Computed values

crystal & case & method & strain component in the direction normal to (110) [%] \\
\hline
stannite-type Cu$_2$ZnSnS$_4$ & biaxially strained by +0.75% in the (110) plane & DFT (PBEsol) & -0.604 \\